Calculated properties

Formula & Space group & lab value & Method & Bulk modulus B [GPa] \\
\hline
DyMoO4Br & P-1 & - & r2SCAN+rVV10 & 60 \\
CuVO$_4$ & Imma & - & r2SCAN+U & 93 \\
Sc2Mn3Al9 & Cmcm & - & DFT (r2SCAN) & 97 \\
PdPt3Pb4 & P21/m & - & DFT (r2SCAN) & 98 \\
Ni$_3$Ga$_2$Ge & P$\bar{6}$m2 & - & DFT (r2SCAN) & 152 \\
InHf$_4$S$_8$ & R3m & - & DFT (r2SCAN) & 26 \\
Ta6WN7 & P-6 & - & DFT (r2SCAN) & 367 \\
PrNi3 & R-3m & - & DFT (r2SCAN) & 130 \\
AlTaN$_2$ & P6$_3$/mmc & - & DFT (r2SCAN) & 319 \\
NiAs$_2$O$_6$ & P$\bar{3}$1m & - & DFT (r2SCAN) & 177 \\
vaterite CaCO$_3$ & C2/c & CaCO3 (calcite, R-3c): bulk modulus = 76.8 GPa & DFT (r2SCAN) & 72 \\
Ru$_4$Zn$_2$Si$_3$ & R$\bar{3}$m & - & DFT (r2SCAN) & 194 \\